First-principles data

formula	space group	method	ionisation energy of a hydrogen-like donor [meV]	effective donor Bohr radius a<sub>D</sub> [angstrom]	static relative permittivity ε<sub>r</sub> screening a point charge
ZnGa<sub>2</sub>GeAs<sub>4</sub>	I-42m	r²SCAN+rVV10	3.6	142.4	14.0
CaLuCuS<sub>3</sub>	Pnma	DFT (r2SCAN)	54.8	8.5	15.4
zinc oxide (ZnO)	Cmcm	DFT (r2SCAN)	9.1	40.9	19.5
Sr2Mg3Se5	P2/m	r²SCAN+rVV10	130.3	6.8	8.3
CaMgTe2	Fd-3m	r²SCAN+rVV10	33.1	14.5	14.9
MgSb<sub>2</sub>Te<sub>4</sub>	Fd-3m	r²SCAN+rVV10	3.2	76.2	29.8
AgHg<sub>2</sub>GaS<sub>4</sub>	I-42m	DFT (r2SCAN)	4.1	101.1	17.5
Zn<sub>2</sub>InAsTe<sub>2</sub>	Imm2	r²SCAN+rVV10	7.8	77.2	12.0
AgInSi<sub>2</sub>As<sub>4</sub>	I-4	DFT (r2SCAN)	3.3	136.5	16.0
CaMgS2	I41/amd	DFT (r2SCAN)	22.7	13.4	22.7
LiHgZn3InS6	Pm	DFT (r2SCAN)	9.1	42.2	18.7
chalcopyrite cadmium tin phosphide	-	r²SCAN+rVV10	5.9	92.4	13.2
NaLu<sub>2</sub>CuSe<sub>4</sub>	R3m	r²SCAN+rVV10	108.9	5.0	13.2
magnesium indium selenide (MgIn<sub>2</sub>Se<sub>4</sub>)	Imma	r²SCAN+rVV10	5.2	93.9	14.7
HgZnSe<sub>2</sub>	I-42d	r²SCAN+rVV10	2.6	174.7	16.0
HgCdSi<sub>2</sub>As<sub>4</sub>	I-4	DFT (r2SCAN)	2.3	176.6	17.5